| Formula | Symmetry | Method | Result |
|---|---|---|---|
| Sr2LaAg3 | No. 65 | r2SCAN | average Bader volume per Sr atom 21.6 Å³; average Bader volume per La atom 25.1 Å³; average Bader volume per Ag atom 35.4 Å³ |
| C14H26NiO6 | P-1 | r2SCAN+rVV10 | average Bader volume per Ni atom 8.7 Å³; average Bader volume per H atom 6.1 Å³; average Bader volume per C atom 9.0 Å³; average Bader volume per O atom 14.0 Å³ |
| LaNi3Ga | No. 74 | r2SCAN | average Bader volume per La atom 22.0 Å³; average Bader volume per Ni atom 15.2 Å³; average Bader volume per Ga atom 16.6 Å³ |
| Mg2FeRuAs2 | C2/m | r2SCAN | average Bader volume per Mg atom 6.2 Å³; average Bader volume per Fe atom 12.9 Å³; average Bader volume per Ru atom 19.1 Å³; average Bader volume per As atom 27.7 Å³ |
| YPd7Ga2 | No. 139 | r2SCAN | average Bader volume per Y atom 13.2 Å³; average Bader volume per Pd atom 18.6 Å³; average Bader volume per Ga atom 11.6 Å³ |
| Ag8TeCl6 | No. 148 | r2SCAN | average Bader volume per Ag atom 20.4 Å³; average Bader volume per Te atom 28.7 Å³; average Bader volume per Cl atom 25.4 Å³ |
| CrCmO4Cl | No. 12 | r2SCAN | average Bader volume per Cr atom 7.2 Å³; average QTAIM atomic volume of Cm 17.0 Å³; average Bader volume per Cl atom 29.8 Å³; average Bader volume per O atom 15.8 Å³ |
| Ba2AlGe | No. 11 | r2SCAN | average Bader volume per Ba atom 33.1 Å³; average Bader volume per Al atom 32.5 Å³; average Bader volume per Ge atom 42.7 Å³ |
| Ba2Rh2In | Immm | r2SCAN | average Bader volume per Ba atom 27.4 Å³; average Bader volume per Rh atom 26.6 Å³; average Bader volume per In atom 26.1 Å³ |
| orthorhombic perovskite SmFeO3 | - | r2SCAN+U | average Bader volume per Sm atom 14.7 Å³; average Bader volume per Fe atom 7.3 Å³; average Bader volume per O atom 12.1 Å³ |
| Y3RhCu2 | No. 123 | r2SCAN | average Bader volume per Y atom 15.9 Å³; average Bader volume per Rh atom 26.7 Å³; average Bader volume per Cu atom 24.4 Å³ |
| Ta5Ga3B | P63/mcm | r2SCAN | average Bader volume per Ta atom 15.1 Å³; average Bader volume per Ga atom 16.8 Å³; average Bader volume per B atom 11.6 Å³ |
| TbIrGe | No. 62 | r2SCAN | average Bader volume per Tb atom 16.0 Å³; average Bader volume per Ir atom 23.4 Å³; average Bader volume per Ge atom 16.8 Å³ |
| K2Pd2Tl | No. 166 | r2SCAN+rVV10 | average Bader volume per K atom 48.2 Å³; average Bader volume per Pd atom 29.9 Å³; average Bader volume per Tl atom 31.7 Å³ |
| FeRh8 | I4/mmm | r2SCAN | average Bader volume per Fe atom 10.0 Å³; average Bader volume per Rh atom 14.1 Å³ |
| Pd4SbTe | No. 36 | r2SCAN | average Bader volume per Pd atom 18.1 Å³; average Bader volume per Sb atom 18.4 Å³; average Bader volume per Te atom 27.5 Å³ |
| CrMnB | C2/m | r2SCAN | average Bader volume per Cr atom 9.6 Å³; average Bader volume per Mn atom 10.1 Å³; average Bader volume per B atom 8.7 Å³ |
| Sr2CaNbO6 | No. 14 | r2SCAN | average Bader volume per Sr atom 16.7 Å³; average Bader volume per Ca atom 11.2 Å³; average Bader volume per Nb atom 8.8 Å³; average Bader volume per O atom 15.0 Å³ |
| LaCo2SiP | No. 107 | r2SCAN | average Bader volume per La atom 19.8 Å³; average Bader volume per Co atom 12.8 Å³; average Bader volume per Si atom 15.8 Å³; average Bader volume per P atom 17.8 Å³ |
| Hf3Ru3Ge2Si | No. 189 | r2SCAN | average Bader volume per Hf atom 13.1 Å³; average Bader volume per Ru atom 18.4 Å³; average Bader volume per Ge atom 18.3 Å³; average Bader volume per Si atom 11.9 Å³ |
| C2H2N6 | No. 14 | r2SCAN+rVV10 | average Bader volume per C atom 6.3 Å³; average Bader volume per H atom 2.2 Å³; average Bader volume per N atom 12.7 Å³ |
| Lu5Ir4Si10 | P4/mbm | r2SCAN | average Bader volume per Lu atom 14.0 Å³; average Bader volume per Ir atom 24.1 Å³; average Bader volume per Si atom 15.9 Å³ |
| BaSc(BO3)2 | C2/c | r2SCAN | average Bader volume per Ba atom 24.5 Å³; average Bader volume per Sc atom 8.5 Å³; average Bader volume per B atom 1.6 Å³; average Bader volume per O atom 16.2 Å³ |
| Cs2TlCoF6 | No. 71 | r2SCAN+U | average Bader volume per Cs atom 34.3 Å³; average Bader volume per Tl atom 26.1 Å³; average Bader volume per Co atom 7.2 Å³; average Bader volume per F atom 15.1 Å³ |
| Cs2Np2S5 | No. 64 | r2SCAN+rVV10 | average Bader volume per Cs atom 35.9 Å³; average Bader volume per Np atom 18.7 Å³; average Bader volume per S atom 27.4 Å³ |
| Cu2GaAlTe4 | No. 82 | r2SCAN+rVV10 | average Bader volume per Cu atom 16.8 Å³; average Bader volume per Ga atom 18.1 Å³; average Bader volume per Al atom 8.7 Å³; average Bader volume per Te atom 38.8 Å³ |
| La3Si5 | No. 63 | r2SCAN | average Bader volume per La atom 22.8 Å³; average Bader volume per Si atom 22.5 Å³ |
| AcNiZn2 | No. 63 | r2SCAN | average Bader volume per Ac atom 26.4 Å³; average Bader volume per Ni atom 16.5 Å³; average Bader volume per Zn atom 18.5 Å³ |
| Cs2RbTlBr6 | No. 14 | r2SCAN+rVV10 | average Bader volume per Cs atom 40.5 Å³; average Bader volume per Rb atom 27.7 Å³; average Bader volume per Tl atom 19.3 Å³; average Bader volume per Br atom 42.9 Å³ |
| Ba3WO5Br2 | No. 63 | r2SCAN | average Bader volume per Ba atom 25.9 Å³; average Bader volume per W atom 10.1 Å³; average Bader volume per O atom 16.0 Å³; average Bader volume per Br atom 37.9 Å³ |
| K2PbO3 | Pnma | r2SCAN | average Bader volume per K atom 20.0 Å³; average Bader volume per Pb atom 17.3 Å³; average Bader volume per O atom 17.7 Å³ |
| Ta2Pd9Cu | No. 123 | r2SCAN | average Bader volume per Ta atom 12.8 Å³; average Bader volume per Pd atom 15.7 Å³; average Bader volume per Cu atom 12.0 Å³ |